## Sc2Ge2Te5 (space group P-3m1, #164), Sb_Te center (next to 3 Sc), 1-in-20 replacement
rev-vdW-DF2 results
calculated largest spacing between adjacent energy levels near the Fermi level: 0.462 eV
calculated energy separation between the highest filled and lowest empty states: 0.000 eV

## Ni2GeSi (space group Pmc2_1, #26)
BLYP results
mean density of states in a window of roughly ±0.2 eV centred on EF: 0.278 states/eV per atom

## karrooite (MgTi2O5), (001) surface, 5.0 Å thick layer
revTPSS results
calculated minimum vertical band gap: 3.197 eV
experimental value: bulk MgTi2O5 (Cmcm): band gap = 3.6 eV (298 K)

## ZrTi2N3 (space group I4/mmm, #139), (110) surface, 6.5 Å thick layer
GGA-PBE results
remark: doubtful: it includes the strain energy of another functional's geometry
surface energy: 1.24 J m-2

## TiTaC2 (space group Pmm2, #25)
GGA-PBE results
length of lattice vector a: 2.813 Å
b-axis length: 3.045 Å
cell length c: 5.278 Å

## In2AsP (space group P3m1), (11-20) surface, 4.2 Å film
r²SCAN+rVV10 results
remark: doubtful: it includes the strain energy of another functional's geometry
surface energy: 0.59 J m-2

## Hf2NbTi2C5 (space group Imm2, #44), (010) surface, 8.9 Å thick layer
r²SCAN results
workfunction: 3.95 eV

## La4Si3O12 (space group R-3m)
r²SCAN results
average volume per atom: 10.9 A^3/atom